Calculated properties

Os₂Al₃ (I4/mmm, #139), isolated [110] wire in vacuum, 0.77 nm in diameter,, Al₉Os₆ per period, 15 atoms in total; RPBE on rescaled r2SCAN geometries; density of states at the Fermi level 0.743 states/(eV atom)
bare monoclinic-phase HfO₂ (-111) substrate, surface Hf atom (bonded to 6 O, and to I of the adsorbate; 1.4 Å below the adsorbate-free surface's top heavy atom; one of 4 alike) beside intact adsorbed HfI4, surface coverage 0.76 nm⁻²; PBEsol ΔSCF on r2SCAN+rVV10 geometries (remark: its lab check passed, but had no case like this; less sure for a transition metal in a compound); core-level Hf 4f7/2 binding-energy shift (relative to the substrate's own line) -0.17 eV
C2H5 adsorbed on Mo(110) precovered with 10.7 CO per nm², 1.12 nm² cell; rev-vdW-DF2; shortest bond from adsorbate C to surface Mo 2.34 Å; shortest bond from adsorbate H to surface Mo 2.00 Å; longest C-H bond length within the adsorbate 1.16 Å; C-C bond length within the adsorbate 1.52 Å
cyclo[CCHCHCHCHCH]_ads → cyclo[CCCHCHCHCH]_ads + H_ads at the rhodium (100) surface; rev-vdW-DF2 (remark: this method missed its lab check); activation barrier from the adsorbed reactant 0.49 eV
AlN(0001), with OH on three in four of the top Al atoms and H2O on the rest, O atom (in C2H3O2; bonded to C; accepting 2 H bonds from O) of reacted acetic acid (split into C2H3O2 (on Al) and H (on O)), coverage 1.00 per nm²; r2SCAN ΔSCF on r2SCAN+rVV10 geometries (remark: not checked against measurements; the slab has an unscreened polarization field; the surface is metastable, as it has a lower form; other products may be lower); core-level O 1s binding-energy shift (relative to O bonded to C in gaseous AcOH) -1.18 eV; initial-state part of the O 1s shift (relative to O bonded to C in gaseous AcOH) 0.44 eV; final-state (screening) part of the O 1s shift (relative to O bonded to C in gaseous AcOH) -1.62 eV
reaction [CH3][N]1[SiH]2[N]([CH3])[C]12[CH3]* → cyclo[C(CH3)(NCH3)N(CH3)SiH]* on Ni(111); RPBE//rev-vdW-DF2 (remark: it probably has a faster way to split; only an estimate, as no saddle converged; the top lies below the separated reactants or products); activation barrier from the adsorbed reactant 1.72 eV; energy of the transition state relative to the gas-phase reactant -0.73 eV
dissociation of adsorbed CH₃CH₂I into adsorbed C₂H₅ and I on CH₂CHCHCH₂-precovered Ru(0001) (2.0 CH₂CHCHCH₂ per nm²), A = 1.02 nm²; RPBE//rev-vdW-DF2 (remark: not checked against measurements); reaction energy (each species adsorbed separately) -1.32 eV
reaction Cu(P(CH3)3)(acac)* → Cu(acac)* + P(CH3)3* on Al-terminated θ-CuAl2(001) precovered with 16.4 H per nm², 1.83 nm² cell, acac: acetylacetonate; harmonic transition-state theory on RPBE//rev-vdW-DF2 (remark: the saddle has no imaginary mode on a rigid slab; the surface itself rearranges; the layer rearranges into a higher form than its reference, and a lower one may exist; may include a further rebuilding of the surface; may be too fast, as any rise to the separated fragments isn't counted); log10 of the reaction probability per collision from the gas (300 °C, if the layer doesn't block it) -25.9